DFT results

Bi2Ca (space group Cmcm, #63), (131) face | r²SCAN | surface energy per unit area: 0.46 J/m²
Nd5AsSe4 (space group Immm, #71), (103) face | r²SCAN | surface energy per unit area: 0.75 J/m²
tetragonal double perovskite GaSr2SbO6, (001) face | r²SCAN | surface energy per unit area: 1.33 J/m²
beta-trilithium arsenate, (010) face | r²SCAN | surface energy per unit area: 0.54 J/m²
ZrCu2Tl2Te4 (space group C2/m, #12), (001) face | r2SCAN+rVV10 | surface energy per unit area: 0.27 J/m²
Y4Ir7Ge6 (space group Im-3m), (100) surface | r²SCAN | surface energy per unit area: 1.91 J/m²
NaSrBP2O8 (space group Cc), (31-1) surface | r²SCAN | surface energy per unit area: 0.68 J/m²
Pb3Tb14Se24 (space group C2), (10-1) surface | r2SCAN+rVV10 | surface energy per unit area: 0.71 J/m²
Mg2SrF6 (space group P-31m, #162), (2-1-12) face | r²SCAN | surface energy per unit area: 0.65 J/m²
CoFe2B2 (space group Cmmm, #65), (101) face | r²SCAN | surface energy per unit area: 2.28 J/m²
zinc aluminum sulfide (space group Fd-3m, #227), (111) face | r²SCAN | surface energy per unit area: 0.72 J/m²
Cu3Ga3Te4Se2 (space group C2), (60-1) surface | r2SCAN+rVV10 | surface energy per unit area: 0.56 J/m²